First-principles data

formula & case & method & remark & result \\
\hline
amorphous Ga-Zn oxide (Ga:Zn = 1:5) & O atom (neighbours Zn at 1.94 Å (which has 4 O), Zn at 1.97 Å (4 O), Zn at 1.98 Å (4 O), Zn at 2.05 Å (3 O); 2.85 Å from the defect) at an O vacancy (charge 0; the missing O was bonded to 4 Zn; nearest metals Zn at 1.3 Å, Zn at 1.7 Å, Zn at 1.8 Å, Zn at 2.9 Å and Zn at 3.5 Å), 1 eV broadening, energy scale calibrated to ZnO's measured peak & r2SCAN with half a core hole & such values missed their lab check; a learned potential made the glass & oxygen K-edge photoabsorption onset (defined by σ reaching 0.25 Mb) 531.84 eV; E_centroid (O K-edge XAS, 528–548 eV) 538.86 eV; photon energy of the 1st of 2 absorption maxima at the oxygen K edge 534.9 eV; O K-edge photoabsorption peak location (no. 2 of 2) 543.4 eV \\
amorphous phase of In-Ga-Zn-O with 5:1:6 cation stoichiometry & O atom (neighbours Zn at 2.01 Å (which has 4 O), In at 2.09 Å (4 O), In at 2.24 Å (5 O), In at 2.28 Å (6 O); 2.61 Å from the defect) at an O vacancy (charge 0; the missing O was bonded to 3 In and 1 Zn; nearest metals Zn at 1.6 Å, In at 2.1 Å, In at 2.3 Å, In at 2.8 Å and In at 2.9 Å), convolved with a 1 eV broadening function, energies calibrated on the observed peak of ZnO & r2SCAN with half a core hole & such values missed their lab check; a learned potential made the glass & oxygen K-edge photoabsorption onset (defined by σ reaching 0.25 Mb) 531.07 eV; E_centroid (O K-edge XAS, 528–548 eV) 538.24 eV; photon energy of the 1st of 4 absorption maxima at the oxygen K edge 533.7 eV; O K-edge photoabsorption peak location (no. 2 of 4) 540.8 eV; energy of the 3rd of 4 peaks in the O K-edge XAS spectrum 543.1 eV; photon energy of the 4th of 4 absorption maxima at the oxygen K edge 546.0 eV \\
amorphous InGaZnO4 of low density (5.24 g/cm³) & O atom (neighbours Ga at 1.87 Å (which has 4 O), Ga at 1.88 Å (5 O), In at 2.22 Å (6 O), Zn at 2.37 Å (4 O)), defect-free, quenched sample 6, 1 eV broadening, energy scale calibrated to ZnO's measured peak & r2SCAN with half a core hole & such values missed their lab check; a learned potential made the glass & oxygen K-edge photoabsorption onset (defined by σ reaching 0.25 Mb) 532.57 eV; E_centroid (O K-edge XAS, 528–548 eV) 538.85 eV; photon energy of the 1st of 2 absorption maxima at the oxygen K edge 535.7 eV; O K-edge photoabsorption peak location (no. 2 of 2) 538.2 eV \\
amorphous Ga-Zn mixed oxide with a molar Ga-to-Zn ratio of 2:1 & O atom (neighbours Ga at 1.79 Å (which has 4 O), Ga at 1.82 Å (4 O), Zn at 2.10 Å (5 O); 3.01 Å from the defect) at an O vacancy (charge +2; the missing O was bonded to 3 Ga; nearest metals Ga at 2.0 Å, Ga at 2.5 Å, Ga at 3.1 Å, Ga at 3.5 Å and Ga at 3.5 Å), convolved with a 1 eV broadening function, energies calibrated on the observed peak of ZnO & LAK with a full core hole on r2SCAN geometries & such values missed their lab check; a learned potential made the glass & oxygen K-edge photoabsorption onset (defined by σ reaching 0.25 Mb) 532.16 eV; E_centroid (O K-edge XAS, 528–548 eV) 538.51 eV; photon energy of the 1st of 3 absorption maxima at the oxygen K edge 534.6 eV; O K-edge photoabsorption peak location (no. 2 of 3) 539.4 eV; energy of the 3rd of 3 peaks in the O K-edge XAS spectrum 544.8 eV \\
amorphous phase of In-Ga-Zn-O with 2:1:2 cation stoichiometry & O atom (neighbours Zn at 1.91 Å (which has 4 O), Zn at 1.91 Å (4 O), In at 2.07 Å (6 O)), melt-quench model no. 7, without defects, 1 eV smearing, energy calibration from the experimental ZnO peak position & LAK with a full core hole on r2SCAN geometries & such values missed their lab check; a learned potential made the glass & oxygen K-edge photoabsorption onset (defined by σ reaching 0.25 Mb) 531.35 eV; E_centroid (O K-edge XAS, 528–548 eV) 538.21 eV; photon energy of the 1st of 2 absorption maxima at the oxygen K edge 534.3 eV; O K-edge photoabsorption peak location (no. 2 of 2) 546.4 eV \\
amorphous In-Zn mixed oxide with a molar In-to-Zn ratio of 5:1 & O atom (neighbours Zn at 2.02 Å (which has 5 O), In at 2.14 Å (6 O), In at 2.24 Å (5 O), In at 2.29 Å (5 O)), melt-quench model no. 4, without defects, 1 eV smearing, energy calibration from the experimental ZnO peak position & LAK with a full core hole on r2SCAN geometries & such values missed their lab check; a learned potential made the glass & oxygen K-edge photoabsorption onset (defined by σ reaching 0.25 Mb) 531.57 eV; E_centroid (O K-edge XAS, 528–548 eV) 538.10 eV; photon energy of the 1st of 3 absorption maxima at the oxygen K edge 533.3 eV; O K-edge photoabsorption peak location (no. 2 of 3) 537.5 eV; energy of the 3rd of 3 peaks in the O K-edge XAS spectrum 542.0 eV \\
amorphous In-Zn mixed oxide with a molar In-to-Zn ratio of 1:1 & O atom (neighbours In at 2.14 Å (which has 5 O), In at 2.15 Å (4 O), In at 2.16 Å (4 O); 1.53 Å from the defect) at an O vacancy (charge +2; the missing O was bonded to 4 In; nearest metals In at 1.7 Å, In at 2.5 Å, In at 2.7 Å, In at 2.7 Å and Zn at 3.5 Å), convolved with a 1 eV broadening function, energies calibrated on the observed peak of ZnO & LAK with a full core hole on r2SCAN geometries & such values missed their lab check; a learned potential made the glass; the structure isn't a minimum in HSE06 & oxygen K-edge photoabsorption onset (defined by σ reaching 0.25 Mb) 531.00 eV; E_centroid (O K-edge XAS, 528–548 eV) 537.97 eV; photon energy of the 1st of 2 absorption maxima at the oxygen K edge 532.1 eV; O K-edge photoabsorption peak location (no. 2 of 2) 537.9 eV \\
amorphous In-Ga mixed oxide with a molar In-to-Ga ratio of 1:5 & O atom (neighbours Ga at 1.86 Å (which has 4 O), Ga at 1.91 Å (4 O), Ga at 2.03 Å (4 O); 1.69 Å from the defect) at an O vacancy (charge +2; the missing O was bonded to 3 Ga; nearest metals Ga at 2.2 Å, Ga at 2.3 Å, Ga at 2.3 Å, Ga at 3.4 Å and In at 3.4 Å), convolved with a 1 eV broadening function, energies calibrated on the observed peak of ZnO & r2SCAN with half a core hole & such values missed their lab check; a learned potential made the glass & oxygen K-edge photoabsorption onset (defined by σ reaching 0.25 Mb) 532.75 eV; E_centroid (O K-edge XAS, 528–548 eV) 538.98 eV; photon energy of the 1st of 3 absorption maxima at the oxygen K edge 535.5 eV; O K-edge photoabsorption peak location (no. 2 of 3) 539.9 eV; energy of the 3rd of 3 peaks in the O K-edge XAS spectrum 545.1 eV \\